{"formula": "α-Al₂O₃", "case": "aluminum-site silicon, charge 0, spin 1/2, about C3 symmetry, nucleus: O with 1 Si at 1.73 Å and 3 Al at 1.88 to 2.10 Å, 1.73 Å from the atom with the most spin, mean of 3 alike", "xc": "PBEsol on HSE06 geometries", "remark": "this charge is never the stable one", "¹⁷O isotropic hyperfine coupling constant [MHz]": -104, "¹⁷O dipolar hyperfine coupling T (A∥ = a_iso + 2T) [MHz]": -6.92, "net unpaired spin inside the atomic Voronoi polyhedron [electrons]": 0.050}
{"formula": "gaseous ReH3⁺", "case": "quartet, cation of: rhenium trihydride", "xc": "ωB97X-D3(BJ)", "centre-to-ligand Re–H distance [angstrom]": 1.625, "smallest H–Re–H bond angle [°]": 94, "largest H–Re–H bond angle [°]": 95}